r²SCAN on r²SCAN+rVV10 geometries predicts that a surface Si atom (bonded to 4 O, and to N of the adsorbate; 3.0 Å below the adsorbate-free surface's top heavy atom) beside intact adsorbed imidazole on amorphous SiO2 with 4.1 F per nm² (coverage 0.69 per nm²) (remark: one small patch, and a learned potential made the glass; the surface is metastable, as it has a lower form) has a Bader charge of Si (ground state) of 3.23 e and a Bader charge of Si (with the core hole, counting its charge) of 3.40 e. r²SCAN on r²SCAN+rVV10 geometries predicts that a surface Si atom (bonded to 3 Si, and to N of the adsorbate; 1.5 Å below the adsorbate-free surface's top heavy atom) beside reacted NF3 (split into N (on Si) and 3 × F (on Si)) on bare Si(100) in the p(2×2) buckled-dimer reconstruction (surface coverage 0.85 nm⁻²) (remark: other products may be lower) has a Bader charge of Si (ground state) of 0.81 e and a Bader charge of Si (with the core hole, counting its charge) of -0.37 e.